{"formula": "CuPtCl4", "sg": "C2/c", "xc": "r²SCAN+rVV10", "SOC-corrected cohesive energy [eV atom⁻¹]": 3.11}
{"formula": "cubic HfRuIrAl", "sg": "F-43m", "xc": "r2SCAN meta-GGA", "SOC-corrected cohesive energy [eV atom⁻¹]": 6.57}
{"formula": "triclinic Rb2NaTaS4", "sg": "P-1", "xc": "r²SCAN+rVV10", "SOC-corrected cohesive energy [eV atom⁻¹]": 4.31}
{"formula": "Mg2ZnIrO6", "sg": "R3", "xc": "r2SCAN meta-GGA", "SOC-corrected cohesive energy [eV atom⁻¹]": 4.63}